Calculated properties

formula & case & theory & remark & ¹⁷O QCC (C_Q) [MHz] \\
\hline
a-InGaZnO$_4$ at a low density of 5.24 g/cm³ & O atom (bonded to 2 Ga; 2.74 Å from the defect) at an O vacancy (charge +2; the missing O was bonded to 1 In, 1 Ga and 1 Zn; nearest metals In at 2.2 Å, Zn at 2.7 Å, Ga at 2.8 Å, Zn at 3.0 Å and Zn at 3.2 Å) & LAK on r2SCAN geometries & such values missed their lab check; a learned potential made the glass & 4.01 \\